Computed values

Q: What does CCSD(T) with measured sublimation enthalpies and rev-vdW-DF2's formation energy of the solid give for the deposition of WSi<sub>2</sub>(s) from WCl<sub>6</sub>(g) and 5 SiH<sub>4</sub>(g), releasing 3 SiCl<sub>2</sub>(g) and 10 H<sub>2</sub>(g)?
A: The reaction enthalpy at 298 K is -1.79 eV.

Q: What does ωB97M(2) with measured sublimation enthalpies give for conversion of one MoF<sub>6</sub>(g) with 2 Al(CH<sub>3</sub>)<sub>3</sub>(g) to Mo(s), releasing 2 AlF<sub>3</sub>(g) and 3 C<sub>2</sub>H<sub>6</sub>(g) (remark: the same calculation in ωB97M-V missed its lab check)?
A: The reaction enthalpy at 298 K is -9.26 eV.

Task: estimate the ωB97M-V with measured sublimation enthalpies result for the reaction NiCp2(g) + 20 H2O(g) → Ni(s) + 10 CO2(g) + 25 H2(g) (remark: this method missed its lab check).
Answer: reaction enthalpy at 298 K 6.41 eV

Q: What does ωB97M-V with measured sublimation enthalpies give for the reaction Ir(EtCp)(chd)(g) + 7 NH3(g) → Ir(s) + C6H6(g) + 7 HCN(g) + 25/2 H2(g) (chd: 1,3-cyclohexadiene) (remark: this method missed its lab check)?
A: The reaction enthalpy at 298 K is 12.69 eV.

Q: What does ωB97M(2) with measured sublimation enthalpies and rev-vdW-DF2's formation energy of the solid give for the reaction Ni(CO)4(g) + 2 Al(CH3)2Cl(g) → NiAl(s) + Al(CH3)Cl2(g) + 4 CO(g) + 3 CH3(g) (remark: the same calculation in ωB97M-V missed its lab check)?
A: The reaction enthalpy at 298 K is 8.17 eV.

Task: estimate the ωB97M-V with measured sublimation enthalpies and rev-vdW-DF2's formation energy of the solid result for the reaction Cu(dmap)2(g) + [AlCl3]2(g) + 3 H2(g) → CuAl2(s) + Hdmap(g) + CH3N(CH3)CH2C(CH3)O(g) + 6 HCl(g) (Hdmap: 1-dimethylamino-2-propanol, dmap: 1-dimethylamino-2-propoxide) (remark: this method missed its lab check).
Answer: reaction enthalpy at 298 K 6.70 eV

Task: estimate the ωB97M(2) with measured sublimation enthalpies and rev-vdW-DF2's formation energy of the solid result for the reaction 5 Ti(CH3)2Cp2(g) + 6 SiH3Cl(g) → Ti5Si3(s) + 10 CpH(g) + 3 SiH2Cl2(g) + 5 C2H4(g) + 6 H2(g) (remark: the same calculation in ωB97M-V missed its lab check).
Answer: reaction enthalpy at 298 K 7.06 eV

Q: What does ωB97M(2) with measured sublimation enthalpies and rev-vdW-DF2's formation energy of the solid give for the gas-to-solid reaction forming one MoSi<sub>2</sub>(s) from MoI<sub>4</sub>(g) and 4 SiH<sub>3</sub>Cl(g), with 2 SiCl<sub>2</sub>(g), 6 H<sub>2</sub>(g) and 2 I2(g) as by-products (remark: the same calculation in ωB97M-V missed its lab check)?
A: The reaction enthalpy at 298 K is 1.87 eV.

Q: What does ωB97M-V with measured sublimation enthalpies give for Pt(CH<sub>3</sub>)<sub>2</sub>(CO)<sub>2</sub>(g) + 1/2 CH<sub>3</sub>OH(g) → Pt(s) + 5/2 CO(g) + 2 CH<sub>4</sub>(g) (remark: this method missed its lab check)?
A: The reaction enthalpy at 298 K is -1.31 eV.

Task: estimate the ωB97M-V with measured sublimation enthalpies and rev-vdW-DF2's formation energy of the solid result for the reaction 2 Ni(acac)2(g) + 7 AlH3(N(CH3)3)(g) → Ni2Al3(s) + 4 AlH2(acac)(g) + 7 N(CH3)3(g) + 13/2 H2(g) (acac: acetylacetonate) (remark: this method missed its lab check).
Answer: reaction enthalpy at 298 K -8.47 eV

Task: estimate the ωB97M-V with measured sublimation enthalpies and rev-vdW-DF2's formation energy of the solid result for the reaction 11/2 Al(N(CH3)2)3(g) + Ni(CH2CHCH2)Cp(g) → NiAl3(s) + 5/2 AlCp(g) + 12 CH3NCH2(g) + 9/2 HCN(g) + 16 H2(g) (remark: this method missed its lab check).
Answer: reaction enthalpy at 298 K 26.51 eV

Task: estimate the ωB97M(2) with measured sublimation enthalpies and rev-vdW-DF2's formation energy of the solid result for the reaction Ru(tmm)(CO)3(g) + AlH(CH3)2(g) → RuAl(s) + 2 CH3CCH(g) + 3 CO(g) + 5/2 H2(g) (tmm: trimethylenemethane) (remark: the same calculation in ωB97M-V missed its lab check).
Answer: reaction enthalpy at 298 K 3.73 eV